ωB97M-V//PBE0-D3(BJ) run on the gas-phase reaction Cu(thd)2 → Cu(thd) + thd, thd: 2,2,6,6-tetramethyl-3,5-heptanedionato (remark: not checked against measurements) finished: bond dissociation enthalpy at 298 K = 313.9 kJ mol⁻¹, free energy change ΔG for the reaction at 298 K, 1 bar = 246 kJ mol⁻¹, free energy change ΔG for the reaction at 500 K, 1 bar = 197 kJ mol⁻¹, free energy change ΔG for the reaction at 700 K, 1 bar = 149 kJ mol⁻¹
ωB97M-V//PBE0-D3(BJ) run on the gas-phase reaction ZrCl3(OtBu) → ZrCl3 + OtBu (remark: not checked against measurements) finished: bond dissociation enthalpy at 298 K = 495.8 kJ mol⁻¹, free energy change ΔG for the reaction at 298 K, 1 bar = 445 kJ mol⁻¹, free energy change ΔG for the reaction at 500 K, 1 bar = 407 kJ mol⁻¹, free energy change ΔG for the reaction at 700 K, 1 bar = 371 kJ mol⁻¹
ωB97M-V//PBE0-D3(BJ) run on gas-phase reaction CF4 → CF3 + F finished: bond dissociation enthalpy at 298 K = 544.7 kJ mol⁻¹, free energy change ΔG for the reaction at 298 K, 1 bar = 496 kJ mol⁻¹, free energy change ΔG for the reaction at 500 K, 1 bar = 463 kJ mol⁻¹, free energy change ΔG for the reaction at 700 K, 1 bar = 430 kJ mol⁻¹
ωB97M-V//PBE0-D3(BJ) run on the gas-phase reaction SiEt3 → SiEt2 + Et finished: bond dissociation enthalpy at 298 K = 237.8 kJ mol⁻¹, free energy change ΔG for the reaction at 298 K, 1 bar = 182 kJ mol⁻¹, free energy change ΔG for the reaction at 500 K, 1 bar = 143 kJ mol⁻¹, free energy change ΔG for the reaction at 700 K, 1 bar = 105 kJ mol⁻¹